{"compound": "film of hexagonal Ru(10-10) on monoclinic SrBi2O4(100)", "method": "r2SCAN+rVV10", "minimum distance across the interface d_min [Å]": 2.21, "interface dipole barrier [eV]": 2.10}
{"compound": "cubic Na2Se(111)/cubic CdS(111)B junction, fit 3", "method": "r2SCAN+rVV10 with HSE06 band edges", "valence band offset of the film with respect to the substrate [eV]": 0.0920, "conduction band offset of the film with respect to the substrate [eV]": 0.929}
{"compound": "Os4Si2Y", "space_group": "P42/mnm, No. 136", "method": "r²SCAN", "net spin moment [μB per atom]": 0.00}
{"compound": "film of cubic NaCl(110) on monoclinic Pb2O3(100)", "method": "r2SCAN+rVV10", "ideal work of separation (W_sep) [J/m2]": 0.766, "minimum distance across the interface d_min [Å]": 2.32, "interface dipole barrier [eV]": 0.0144}
{"compound": "P63/mmc CuScO2(10-10) on P63/mmc ScAl3C3(0001)", "method": "r2SCAN+rVV10", "ideal work of separation (W_sep) [J/m2]": 1.07, "minimum distance across the interface d_min [Å]": 2.17, "interface dipole barrier [eV]": 0.299}
{"compound": "film of hexagonal Ti(10-10) on orthorhombic BaCl2(101)", "method": "r2SCAN+rVV10", "remark": "this method failed a lab check: work of separation", "ideal work of separation (W_sep) [J/m2]": 1.07}
{"compound": "CaHf/a-ZrO2 interface", "method": "r2SCAN with HSE06 band edges", "remark": "a learned potential made the glass; doubtful", "p-type SBH [eV]": 4.38}
{"compound": "film of rhombohedral MgPSe3(0001) on cubic C(111)", "method": "r2SCAN+rVV10", "minimum distance across the interface d_min [Å]": 1.92}
{"compound": "film of tetragonal CrO2(101) on cubic TmTl(111), fit 2", "method": "r2SCAN+rVV10", "ideal work of separation (W_sep) [J/m2]": 3.61, "minimum distance across the interface d_min [Å]": 2.03, "contact potential difference (CPD) [eV]": 1.65}
{"compound": "InxGa1−xAs (x = 0.6875)/In0.5Al0.3125Ga0.1875As, strained to InP (001)", "method": "HSE06 with spin–orbit coupling", "conduction band offset of the second layer with respect to the first layer [eV]": 0.416, "valence band offset of the first layer with respect to the second layer [eV]": 0.220, "computed energy gap of the first layer [eV]": 0.477, "computed energy gap of the second layer [eV]": 1.11}
{"compound": "film of cubic Fe(110) on rhombohedral CaCO3(10-11)", "method": "r2SCAN+rVV10", "minimum distance across the interface d_min [Å]": 2.08, "interface dipole barrier [eV]": 1.88}
{"compound": "film of tetragonal In(001) on rhombohedral Ba2PCl(10-14)", "method": "r2SCAN+rVV10 with HSE06 band edges", "remark": "this method failed a lab check: a barrier's change between two metals on one substrate", "n-type SBH [eV]": 0.679, "p-type SBH [eV]": 1.14}